Calculated properties

Compound & Case & Functional & Remark & Energy of the transition state less that on the clean surface, both relative to the gas [eV] \\
\hline
the reaction Ru(tmm)(CO)3* → Ru(tmm)(CO)2* + CO* on Al-terminated RuAl(100) precovered with 5.0 C2H5 per nm² & 1.61 nm² cell, tmm: trimethylenemethane & RPBE//rev-vdW-DF2 & DFT didn't follow the whole path; it binds differently on the clean surface & 4.21 \\
Rh(acac)3* -> Rh(acac)2* + acac* on Rh(111), CO precoverage 5.7 per nm² & 1.57 nm² cell, acac: acetylacetonate & RPBE//rev-vdW-DF2 & the saddle has no imaginary mode on a rigid slab; DFT didn't follow the whole path; the clean surface's value is doubtful & 1.60 \\
reaction Ir(EtCp)(CO)2* → Ir(cyclo[C(CHCH3)CHCHCHCH])(CO)2* + H* on Ir(111) precovered with 5.6 CO per nm² & lateral cell area: 1.61 nm² & r2SCAN+rVV10//rev-vdW-DF2 & the same calculation in rev-vdW-DF2 missed its lab check on clean surfaces' barriers; it binds differently on the clean surface & 1.07 \\
reaction SiHCl3* → SiHCl2* + Cl* on Si-terminated MnP-type RhSi(011) (axes b < a < c) precovered with 7.6 Cl per nm² & lateral cell area: 1.58 nm² & r2SCAN+rVV10//rev-vdW-DF2 & the same calculation in rev-vdW-DF2 missed its lab check on clean surfaces' barriers; the layer rearranges into a higher form than its reference, and a lower one may exist; the clean surface's value is doubtful; it binds differently on the clean surface & 2.19 \\